Simulation summary

| Compound | Symmetry | Case | Functional | Result |
|---|---|---|---|---|
| Sr$_3$Ir$_2$Zn$_4$ | No. 12 | 193Ir Mössbauer resonance | r2SCAN meta-GGA | Ir quadrupole splitting 1.91 mm/s; electric field gradient V$_{zz}$ at Ir 11.6 ×10²¹ V/m²; EFG asymmetry parameter η at the Ir site 0.62 |
| 51R-SiC | - | free carriers (electrons) | HSE06+SOC | S (600 K, doping 1e+18 cm⁻³) -521 μV/K; S (600 K, doping 1e+19 cm⁻³) -323 μV/K; S (600 K, doping 1e+20 cm⁻³) -133 μV/K; S (600 K, doping 1e+21 cm⁻³) -76 μV/K |